B1WC gives Y2In2SeS5 in Cm (remark: doubtful: it includes the strain energy of another functional's geometry) an enthalpy of mixing ΔH_mix from the P3m1 end members YInSe₃ and YInS₃ of 15.46 meV/atom. r2SCAN+D3(BJ) gives Ga_Pt (site 1 of 3) in TaPt₃Se₆Te₂ in P3m1 (1 in 9) a unit-cell parameter a of 3.738 Å, a c of 22.71 Å, a ⟨dNN⟩ (dopant site, 6-fold coordination) of 2.588 Å and a ΔV/V (per-atom volumes) of -1.227 %. HSE06+D3(BJ) predicts that Cl_Se (site 2 of 6) in HfZr₃Se₆Te₂ in P3m1 (1 in 24) has a near-Fermi-level density of states (DOS, window half-width ≈ 0.4 eV) of 0.181 states/eV per atom. PBEsol+SOC gives NdN in Fm-3m a theoretical VBM–CBM gap of 0.0 eV. hybrid DFT (HSE06) gives a (11-20)-oriented B8 MgTe surface (8.4 Å film) a ⟨dNN⟩ of 2.864 Å, a slab thickness between the outermost nuclei of 8.194 Å and a minimum distance between any two atoms of 2.862 Å. HSE06+D3(BJ) predicts that V_Se× (site 6 of 9) in HfPt₄Se₉Te in P3m1 (45-atom cell, from the pure elements) (remark: doubtful: it includes the strain energy of another functional's geometry) has an energy of formation of 2.6 eV. DFT (LDA) predicts that a 2D sheet of ScGeBiTe₄ in R3m (1 layer) has an enthalpy of formation of -0.5 eV atom⁻¹. r2SCAN+D3(BJ) predicts that AgNCO in P21/m has a median optical excitation energy of 5.594 eV. r2SCAN+D3(BJ) predicts that Cl_Se (site 2 of 4) in Ta₂WMoSe₈ in P-6m2 (1 in 32) has a unit-cell parameter a of 3.372 Å, a c of 25.71 Å, a ⟨dNN⟩ (dopant site, 3-fold coordination) of 2.499 Å and a ΔV/V (per-atom volumes) of -1.021 %. r2SCAN+D3(BJ) gives the (10-10) surface of VAl5 in P6322 (4.2 Å film) a total magnetic moment per atom of 0.5 μ_B/atom. hybrid DFT (HSE06) gives a (001)-oriented Pt₃AgCu₈ surface in C2/m (6.4 Å film) (remark: doubtful: the cells may differ in a second way, such as a distortion that only some of them made, so their differences needn't come from the stated change) a work function of 4.9 eV. DFT (LDA) gives YNiZn₃ in P2₁/m a near-Fermi-level density of states (DOS, window half-width ≈ 0.2 eV) of 0.642 states/eV per atom. BEEF-vdW predicts that a (110)-oriented Ti₃TaNb surface in C2/m (12.8 Å film) (remark: doubtful: it includes the strain energy of another functional's geometry) has a γ_surf of 2.2 J/m2. hybrid DFT (HSE06) gives a (110)-oriented CuAu₂Te₄ surface in C2/m (7.9 Å film) a near-Fermi-level density of states (DOS, window half-width ≈ 0.2 eV) of 0.293 states/eV per atom. When bulk ZrGe (Pnma) is measured, the band gap is 0 eV (metallic, no gap). r2SCAN+SOC gives a (010)-oriented ZrGe surface in Cmcm (10.1 Å film) a theoretical VBM–CBM gap of 0.0 eV. DFT (PBEsol) predicts that CuCdHgGaSe₄ in C2 has an enthalpy of mixing ΔH_mix from the I-42m end members CuHg₂GaSe₄ and CuCd₂GaSe₄ of 0.681 meV/atom. DFT (r2SCAN) predicts that Al_Ge (9-fold site) in CuCo₂Ge₂ in P2/c (1 in 12) has an energy of substitution of -0.5 eV. DFT (r2SCAN) gives a (110)-oriented Ti₅Te₄ surface in I4/m (21.4 Å film) a ⟨dNN⟩ of 2.767 Å, a slab thickness between the outermost nuclei of 19.27 Å and a minimum distance between any two atoms of 2.712 Å. SOGGA gives Pd_Cu in DyCu₄Al₈ in C2/m (1 in 8) a near-Fermi-level density of states (DOS, window half-width ≈ 0.4 eV) of 0.579 states/eV per atom, a spin polarization near EF of -57.50 %, a total magnetic moment per cell of 9.149 μB and a maximum site-projected spin moment of 4.591 μB. DFT (r2SCAN) predicts that a (100)-oriented V₂Co₂Au surface in P4/mbm (10.2 Å film) (remark: doubtful: it includes the strain energy of another functional's geometry) has a γ_surf of 2.6 J/m2. DFT (PBEsol) predicts that a (100)-oriented TmMn₂Ge₂ surface in I4/mmm (3.9 Å film) has a γ_surf of 1.7 J/m2. DFT (PBEsol) predicts that Au_Cu in Ta₂CuAl₅ in P4/mmm (1 in 4) has an energy of substitution of 0.1 eV. rMS-RPBEl predicts that a (110) thin film of TiAg₂Al (about 8 Å thick, with W for the outermost Ti) (remark: doubtful) has a near-Fermi-level density of states (DOS, window half-width ≈ 0.2 eV) of 0.791 states/eV per atom. hybrid DFT (HSE06) predicts that As substituting for Sb (site 1 of 3) in Al2PSb in Cm (16.7% As) has a unit-cell parameter a of 13.53 Å, a b of 4.082 Å, a c of 11.54 Å, a ⟨dNN⟩ (dopant site, 4-fold coordination) of 2.463 Å and a ΔV/V (per-atom volumes) of -2.093 %.